Calculated properties

3C-SiC (space group F-43m) doped with 1.5×10²¹ cm⁻³ O occupying 3.12% of the Si sites, periodic array of neutral dopants, at the undoped r2SCAN lattice, second-lowest competing form, site symmetry -43m by r²SCAN (remark: not checked against measurements) => energy difference from the preferred form (site symmetry mm2) 0.57 eV, average O nearest-neighbor distance 1.948 Å, shift of O away from its nominal lattice site 0.00 Å
oxygen-doped silicon (Fd-3m) with a substitutional dopant concentration of 7.7×10²⁰ cm⁻³ (1.56 at.%), periodic array of neutral dopants, at the undoped r2SCAN lattice, second-lowest competing form, site symmetry -43m by r²SCAN (remark: not checked against measurements) => energy difference from the preferred form (site symmetry mm2) 0.87 eV, average O nearest-neighbor distance 2.150 Å, shift of O away from its nominal lattice site 0.00 Å